[r2SCAN+rVV10] AuLa₄Te₃ (No. 65): ρλ along the worst axis = 50.8 ×10⁻¹⁶ Ω m², degree of spin polarization of the current = -7 %
[r2SCAN] Au₅Ca₆Rh (No. 71): ρλ along the worst axis = 12.4 ×10⁻¹⁶ Ω m²
[r2SCAN] Ba2RhGa7 (P-4m2): ρλ along the worst axis = 39.0 ×10⁻¹⁶ Ω m²
[r2SCAN+rVV10] BaBi₂SSc₂ (No. 123): ρλ along the worst axis = 39.5 ×10⁻¹⁶ Ω m²